Simulation summary

compound; symmetry; case; functional; result
Tl2ZnF4; #139; -1% biaxial strain in the (001) plane; GGA-PBEsol; "median photon energy hν for optical transitions 7.036 eV; energy difference ΔE with respect to the unstrained lattice 1.168 meV/atom; avg. in-plane stress (+ = tension) -0.852 GPa"
AlCrRh4Ga2; #123; -; HSE; volume 13 A^3/atom